La2CuGe3 (space group Fmmm) / DFT (r2SCAN) / copper electric field gradient (V_zz): 1.13 ×10²¹ V/m² / (V_xx − V_yy)/V_zz at the Cu site: 0.29 / Cu NQCC (absolute value): 6.03 MHz / highest zero-field quadrupole resonance frequency of the Cu nuclei: 3.06 MHz
K3Li2Ba3Al4O2(BO3)6F (space group P-62c) / DFT (r2SCAN) / boron electric field gradient (V_zz): 2.59 ×10²¹ V/m² / (V_xx − V_yy)/V_zz at the B site: 0.40 / B NQCC (absolute value): 2.54 MHz / highest zero-field quadrupole resonance frequency of the B nuclei: 1.30 MHz / fluorine electric field gradient (V_zz): 0.85 ×10²¹ V/m² / (V_xx − V_yy)/V_zz at the F site: 0.00
HgTeI (space group C2/m) / r2SCAN+rVV10 / tellurium electric field gradient (V_zz): 51.5 ×10²¹ V/m² / (V_xx − V_yy)/V_zz at the Te site: 0.54 / iodine electric field gradient (V_zz): -43.5 ×10²¹ V/m² / (V_xx − V_yy)/V_zz at the I site: 0.58 / I NQCC (absolute value): 724 MHz / highest zero-field quadrupole resonance frequency of the I nuclei: 205 MHz
InGa8Al2 (space group C2/m) / DFT (r2SCAN) / indium electric field gradient (V_zz): 14.7 ×10²¹ V/m² / (V_xx − V_yy)/V_zz at the In site: 0.19 / In NQCC (absolute value): 275 MHz / highest zero-field quadrupole resonance frequency of the In nuclei: 45.7 MHz / aluminum electric field gradient (V_zz): -1.32 ×10²¹ V/m² / (V_xx − V_yy)/V_zz at the Al site: 0.78
Ni2SnTe (space group P-6m2) / DFT (r2SCAN) / nickel electric field gradient (V_zz): -3.52 ×10²¹ V/m² / (V_xx − V_yy)/V_zz at the Ni site: 0.00 / Ni NQCC (absolute value): 13.8 MHz / highest zero-field quadrupole resonance frequency of the Ni nuclei: 6.90 MHz / tin electric field gradient (V_zz): 11.8 ×10²¹ V/m² / (V_xx − V_yy)/V_zz at the Sn site: 0.00
MgNi2In2 (space group Pmmn) / DFT (r2SCAN) / magnesium electric field gradient (V_zz): -1.34 ×10²¹ V/m² / (V_xx − V_yy)/V_zz at the Mg site: 0.89 / Mg NQCC (absolute value): 6.44 MHz / highest zero-field quadrupole resonance frequency of the Mg nuclei: 1.74 MHz
Sc3Cu7Zn2 (space group R-3m) / DFT (r2SCAN) / zinc electric field gradient (V_zz): -3.50 ×10²¹ V/m² / (V_xx − V_yy)/V_zz at the Zn site: 0.00 / Zn NQCC (absolute value): 10.3 MHz / highest zero-field quadrupole resonance frequency of the Zn nuclei: 3.10 MHz
SrMnSn (space group P4/nmm) / DFT (r2SCAN) / strontium electric field gradient (V_zz): 1.51 ×10²¹ V/m² / (V_xx − V_yy)/V_zz at the Sr site: 0.00 / Sr NQCC (absolute value): 11.2 MHz / highest zero-field quadrupole resonance frequency of the Sr nuclei: 1.86 MHz / manganese electric field gradient (V_zz): 0.59 ×10²¹ V/m² / (V_xx − V_yy)/V_zz at the Mn site: 0.00
Mn5Ru (space group Cmmm) / DFT (r2SCAN) / ruthenium electric field gradient (V_zz): -0.70 ×10²¹ V/m² / (V_xx − V_yy)/V_zz at the Ru site: 0.66 / Ru NQCC (absolute value): 7.77 MHz / highest zero-field quadrupole resonance frequency of the Ru nuclei: 2.18 MHz
Y3Sb2As (space group I4/mmm) / r2SCAN+rVV10 / antimony electric field gradient (V_zz): 1.05 ×10²¹ V/m² / (V_xx − V_yy)/V_zz at the Sb site: 0.00 / Sb NQCC (absolute value): 13.8 MHz / highest zero-field quadrupole resonance frequency of the Sb nuclei: 4.15 MHz / arsenic electric field gradient (V_zz): -3.31 ×10²¹ V/m² / (V_xx − V_yy)/V_zz at the As site: 0.00
TlBr2F (space group C2/m) / r2SCAN+rVV10 / fluorine electric field gradient (V_zz): 8.63 ×10²¹ V/m² / (V_xx − V_yy)/V_zz at the F site: 0.97
CsFeF4 (space group Pmma) / r2SCAN+U / cesium electric field gradient (V_zz): -1.12 ×10²¹ V/m² / (V_xx − V_yy)/V_zz at the Cs site: 0.93 / Cs NQCC (absolute value): 0.093 MHz / highest zero-field quadrupole resonance frequency of the Cs nuclei: 0.018 MHz / iron electric field gradient (V_zz): -8.00 ×10²¹ V/m² / (V_xx − V_yy)/V_zz at the Fe site: 0.06